Simulation summary

crystal & space group & case & theory & remark & surface energy [J/m²] & measured \\
\hline
Hg5Se2Te3 & No. 160 & (11-20)-oriented surface, 9.0 Å thick film & PET-OMAD-S (machine-learned potential) & - & 0.14 & - \\
CoNiSi4 & No. 59 & (100)-oriented surface, 5.6 Å thick film & PBEsol & - & 1.85 & - \\
PdTeSe & No. 156 & (11-20)-oriented surface, 9.8 Å thick film & LDA & doubtful: it includes the strain energy of another functional's geometry & 0.78 & - \\
B1 indium phosphide & - & (110)-oriented surface, 9.8 Å thick film & r²SCAN & doubtful: it includes the strain energy of another functional's geometry & 0.73 & InP (F-43m): surface energy = 0.86 J/m² ((110) face, fracture surface energy) \\